Simulation summary

Experimentally, Ga2Se3 (Cc) has a band gap of 1.98 eV (β, 300 K, electrical). With HSE, we obtain for monoclinic digallium triselenide a calculated direct gap E_g^dir of 2.11 eV and a calculated E_g (with SOC) of 2.04 eV.
With r²SCAN, we obtain for KBa3Pt8 (R3m, rhombohedral) a shear modulus of 48 GPa and a modulus of elasticity of 127 GPa.